Al2S2Se in #71 was studied in DFT-PBEsol, where its volume equals 19.0 Å³/atom.